DFT results

* zinc-blende GaAs (F-43m), Sn on As's site, charge 0, spin 1/2, about C1 symmetry, nucleus: As with 4 Ga at 2.44 to 2.46 Å, 4.06 Å from the atom with the most spin: HSE06 hybrid DFT (remark: probably depends on the cell's size; sensitive to the k-mesh; the isotropic part lacks core polarization; in a test radical the isotropic part was over 25% off the all-electron value) ⁷⁵As hyperfine principal component A1 (ordered by increasing magnitude) -7.22 MHz, ⁷⁵As principal hyperfine coupling constant of intermediate magnitude -9.65 MHz, principal HFCC A(⁷⁵As), greatest in magnitude 48.9 MHz